Calculations on the fcc Rh Σ7(321)[-111] symmetric tilt GB with Ti solute (substituting for Rh, 1.23 solute atoms per nm²) with r2SCAN + Landauer transport (remark: this method missed its lab check on pure metals' clean boundaries; the solute hardly binds there; the solute's site lies off the boundary plane; may not be converged) yield a specific resistance added to the clean boundary's of 0.031 fΩ m², a specific resistance of 0.535 fΩ m², a mean electron reflection probability of 55.3 % and a Landauer conductance per area of 1.033 ×10¹⁵ S/m².